First-principles data

With transition-state theory on r²SCAN+rVV10, we obtain for the reaction O-H* + AlCl3 → O-AlCl2* + HCl at a full inhibitor layer of (dimethylamino)trimethylsilane (bound by SiMe3(NMe2) + H* → SiC3H9* + C2H7N; 2.8 per nm²), less one molecule per cell, on amorphous SiO2 with 4.1 OH per nm² (1.45 nm² cell, gas at 10 Pa) (remark: not checked against measurements; one patch of a glass that a learned potential made; the slab has a lower form; with estimated vibrations) a base-10 logarithm of the per-site net rate in s⁻¹ at 150 °C, assuming no competing reactions of 4.3, a base-10 logarithm of the per-site net rate in s⁻¹ at 250 °C, assuming no competing reactions of 4.3 and a base-10 logarithm of the per-site net rate in s⁻¹ at 350 °C, assuming no competing reactions of 4.3.

Calculations on the reaction HfCp(OMe)3 → Hf(C5H5)(OMe)2* + OMe* (HfCp(OMe)3 = (cyclopentadienyl)trimethoxohafnium) at a full inhibitor layer of acetic acid (bound by AcOH → C2H3O2* + ½ H2; 7.6 per nm²) on Ru (0001), bare (1.57 nm² cell, gas at 10 Pa) with transition-state theory on r²SCAN+rVV10 (remark: not checked against measurements; from a constrained structure, not a true saddle; the final products' energy is unknown; the inhibitors move aside, over an unknown barrier; with estimated vibrations) yield a base-10 logarithm of the per-site net rate in s⁻¹ at 150 °C, assuming no competing reactions of -47.8, a base-10 logarithm of the per-site net rate in s⁻¹ at 250 °C, assuming no competing reactions of -39.7 and a base-10 logarithm of the per-site net rate in s⁻¹ at 350 °C, assuming no competing reactions of -34.2.

With transition-state theory on rev-vdW-DF2//r²SCAN+rVV10, we obtain for the reaction HfCl4 → HfCl3* + Cl* at a full inhibitor layer of (dimethylamino)trimethylsilane (bound by SiMe3(NMe2) → SiC5H14N* + ½ H2; 2.0 per nm²) on W (110), bare (1.48 nm² cell, gas at 10 Pa) (remark: not checked against measurements; from a constrained structure, not a true saddle; the inhibitors move aside, over an unknown barrier; the product can fall back, so it assumes a further step that takes 1 s; the rate leaves out the wait in a deeper state, so may be far too fast; the top may be a constrained point on the way into the layer; with estimated vibrations) a base-10 logarithm of the per-site net rate in s⁻¹ at 150 °C, assuming no competing reactions of -3.5, a base-10 logarithm of the per-site net rate in s⁻¹ at 250 °C, assuming no competing reactions of -3.0 and a base-10 logarithm of the per-site net rate in s⁻¹ at 350 °C, assuming no competing reactions of -4.0.

With transition-state theory on optB88-vdW//r²SCAN+rVV10, we obtain for the reaction O-H* + Hf(NEtMe)4 → O-Hf(NEtMe)3* + HNEtMe (Hf(NEtMe)4 = tetrakis(ethylmethylamido)hafnium) at a full inhibitor layer of aniline (bound by aniline + OH* → C6H6N* + H2O; 4.2 per nm²), less one molecule per cell, on amorphous HfO2 with 6.7 OH per nm² (1.19 nm² cell, gas at 10 Pa) (remark: not checked against measurements; a surface atom is drawn up, over an unknown barrier; an unconfirmed saddle; crowded by its periodic images; one patch of a glass that a learned potential made; with estimated vibrations) a base-10 logarithm of the per-site net rate in s⁻¹ at 150 °C, assuming no competing reactions of -5.2, a base-10 logarithm of the per-site net rate in s⁻¹ at 250 °C, assuming no competing reactions of -5.0 and a base-10 logarithm of the per-site net rate in s⁻¹ at 350 °C, assuming no competing reactions of -4.8.

Calculations on the reaction Ru(dmbd)(CO)3 → Ru(dmbd)(CO)2* + CO* (Ru(dmbd)(CO)3 = tricarbonyl(2,3-dimethylbutadiene)ruthenium) at a full inhibitor layer of butanethiol (bound by BuSH → C4H9S* + ½ H2; 6.1 per nm²), less one molecule per cell, on Cu (111), bare (1.48 nm² cell, gas at 10 Pa) with transition-state theory on optB88-vdW//r²SCAN+rVV10 (remark: not checked against measurements; a higher saddle may lie on the way; from a constrained structure, not a true saddle; the inhibitors move aside, over an unknown barrier; the product can fall back, so it assumes a further step that takes 1 s; the top may be a constrained point on the way into the layer; with estimated vibrations) yield a base-10 logarithm of the per-site net rate in s⁻¹ at 150 °C, assuming no competing reactions of -28.5, a base-10 logarithm of the per-site net rate in s⁻¹ at 250 °C, assuming no competing reactions of -25.2 and a base-10 logarithm of the per-site net rate in s⁻¹ at 350 °C, assuming no competing reactions of -23.8.

Calculations on the reaction MoO2Cl2 → MoOCl2* + O* at a full inhibitor layer of methanethiol (bound by MeSH → CH3S* + ½ H2; 7.8 per nm²), less one molecule per cell, on Mo (110), bare (1.54 nm² cell, gas at 10 Pa) with transition-state theory on r²SCAN+rVV10 (remark: not checked against measurements; a higher saddle may lie on the way; the inhibitors move aside, over an unknown barrier; the product can fall back, so it assumes a further step that takes 1 s; with estimated vibrations) yield a base-10 logarithm of the per-site net rate in s⁻¹ at 250 °C, assuming no competing reactions of 3.1, a base-10 logarithm of the per-site net rate in s⁻¹ at 400 °C, assuming no competing reactions of 2.4 and a base-10 logarithm of the per-site net rate in s⁻¹ at 550 °C, assuming no competing reactions of 1.9.

Calculations on the reaction [C5H9O2]* + HfCl4 → Cl* + [C5H9O2]HfCl3 at a full inhibitor layer of pivalic acid (bound by tBuCOOH + NH2* → C5H9O2* + NH3; 3.4 per nm²) on amorphous Si3N4 with 4.3 NH2 and 4.3 NH per nm² (1.16 nm² cell, gas at 10 Pa) with transition-state theory on r²SCAN+rVV10 (remark: not checked against measurements; from a constrained structure, not a true saddle; its edge-sharing tetrahedra may be unusually reactive; one patch of a glass that a learned potential made; the final products' energy is unknown; the slab has a lower form; with estimated vibrations) yield a base-10 logarithm of the per-site net rate in s⁻¹ at 150 °C, assuming no competing reactions of -42.2, a base-10 logarithm of the per-site net rate in s⁻¹ at 250 °C, assuming no competing reactions of -34.5 and a base-10 logarithm of the per-site net rate in s⁻¹ at 350 °C, assuming no competing reactions of -29.2.

Calculations on the reaction O-H* + MoCl5 → O-MoCl4* + HCl at a full inhibitor layer of methanethiol (bound by MeSH + OH* → CH3S* + H2O; 4.5 per nm²), less one molecule per cell, on amorphous Al$_2$O$_3$ surface bearing 7.2 OH groups per nm² (1.11 nm² cell, gas at 10 Pa) with transition-state theory on rev-vdW-DF2//r²SCAN+rVV10 (remark: not checked against measurements; an unconfirmed saddle; one patch of a glass that a learned potential made; the slab has a lower form; with estimated vibrations) yield a base-10 logarithm of the per-site net rate in s⁻¹ at 250 °C, assuming no competing reactions of -7.9, a base-10 logarithm of the per-site net rate in s⁻¹ at 400 °C, assuming no competing reactions of -6.6 and a base-10 logarithm of the per-site net rate in s⁻¹ at 550 °C, assuming no competing reactions of -5.8.

With transition-state theory on r²SCAN+rVV10, we obtain for the reaction Ru(PhEt)(Et-chd) → Ru(PhEt)* + Et-chd* (Ru(PhEt)(Et-chd) = (1-ethyl-1,4-cyclohexadiene)(ethylbenzene)ruthenium) at a full inhibitor layer of 3-hexyne (bound by hexyne → C6H9* + ½ H2; 2.8 per nm²) on TiN (100), bare (1.78 nm² cell, gas at 10 Pa) (remark: not checked against measurements; from a constrained structure, not a true saddle; the final products' energy is unknown; with estimated vibrations) a base-10 logarithm of the per-site net rate in s⁻¹ at 150 °C, assuming no competing reactions of -39.7, a base-10 logarithm of the per-site net rate in s⁻¹ at 250 °C, assuming no competing reactions of -32.4 and a base-10 logarithm of the per-site net rate in s⁻¹ at 350 °C, assuming no competing reactions of -27.4.

With transition-state theory on HSE06-D3(BJ)//r²SCAN+rVV10, we obtain for the reaction MoCl5 → MoCl4* + Cl* at a full inhibitor layer of acetylacetone (enol) (bound by Hacac + OH* → C5H7O2* + H2O; 3.1 per nm²), less one molecule per cell, on amorphous Ta$_2$O$_5$ surface bearing 4.7 OH groups per nm² (1.27 nm² cell, gas at 10 Pa) (remark: not checked against measurements; a product has no bond to the surface, and might desorb; from a constrained structure, not a true saddle; one patch of a glass that a learned potential made; other bonds change too; the product can fall back, so it assumes a further step that takes 1 s; the reference layer relaxed to a lower form; the slab has a lower form; with estimated vibrations) a base-10 logarithm of the per-site net rate in s⁻¹ at 250 °C, assuming no competing reactions of 4.1, a base-10 logarithm of the per-site net rate in s⁻¹ at 400 °C, assuming no competing reactions of 3.7 and a base-10 logarithm of the per-site net rate in s⁻¹ at 550 °C, assuming no competing reactions of 0.8.

With transition-state theory on r²SCAN+rVV10, we obtain for the reaction SiH4 → SiH3* + H* on Ge(100)-(2×1):H with one H per dimer atom (1.28 nm² cell, gas at 10 Pa) (remark: this method missed its lab check on sticking probabilities; the product can fall back, so it assumes a further step that takes 1 s; with estimated vibrations) a base-10 logarithm of the per-site net rate in s⁻¹ at 150 °C, assuming no competing reactions of -18.3, a base-10 logarithm of the per-site net rate in s⁻¹ at 250 °C, assuming no competing reactions of -14.2, a base-10 logarithm of the per-site net rate in s⁻¹ at 350 °C, assuming no competing reactions of -11.4 and a base-10 logarithm of the per-site net rate in s⁻¹ at 450 °C, assuming no competing reactions of -9.9.

With transition-state theory on rev-vdW-DF2//r²SCAN+rVV10, we obtain for the reaction [C6H5N]H* + MoCl5 → [C6H5N]MoCl4* + HCl at a full inhibitor layer of aniline (bound by aniline + OH* → C6H6N* + H2O; 3.6 per nm²) on wurtzite CoO(0001) with 5.7 bridging OH per nm² (a model of cobalt's native oxide) (1.40 nm² cell, gas at 10 Pa) (remark: not checked against measurements; from a constrained structure, not a true saddle; its electronic state is in doubt; the adsorbed precursor is ionized, so this holds only at about one per cell; the separated products may be too high; this method nearly closes the oxide's gap; with estimated vibrations) a base-10 logarithm of the per-site net rate in s⁻¹ at 250 °C, assuming no competing reactions of 3.6, a base-10 logarithm of the per-site net rate in s⁻¹ at 400 °C, assuming no competing reactions of 3.9 and a base-10 logarithm of the per-site net rate in s⁻¹ at 550 °C, assuming no competing reactions of 3.5.